Calculations on molybdite (MoO3) with DD-r2SCANH with spin-orbit coupling yield an energy by which the lowest direct gap exceeds the band gap with the DD-r2SCANH functional of 0.96 eV. Calculations on La3AlSe6 (space group Cmc21) with DD-r2SCANH with spin-orbit coupling yield an energy by which the lowest direct gap exceeds the band gap with the DD-r2SCANH functional of 0.00 eV. With DD-r2SCANH with spin-orbit coupling, we obtain for monoclinic ZnSiO3 pyroxene an energy by which the lowest direct gap exceeds the band gap with the DD-r2SCANH functional of 0.15 eV. With DD-r2SCANH with spin-orbit coupling, we obtain for Rb4SBr2 (space group I41/amd) an energy by which the lowest direct gap exceeds the band gap with the DD-r2SCANH functional of 0.00 eV. Calculations on monoclinic InVO4 (space group C2/m) with DD-r2SCANH with spin-orbit coupling yield an energy by which the lowest direct gap exceeds the band gap with the DD-r2SCANH functional of 0.12 eV. Calculations on BaNdInO4 (space group P21/c) with DD-r2SCANH (remark: 4f levels left out) yield an energy by which the lowest direct gap exceeds the band gap with the DD-r2SCANH functional of 0.07 eV. Calculations on BiSb3S6 (space group P21/m) with DD-r2SCANH with spin-orbit coupling yield an energy by which the lowest direct gap exceeds the band gap with the DD-r2SCANH functional of 0.10 eV. Calculations on CaGe3O4 (space group P-62c) with DD-r2SCANH with spin-orbit coupling yield an energy by which the lowest direct gap exceeds the band gap with the DD-r2SCANH functional of 0.00 eV.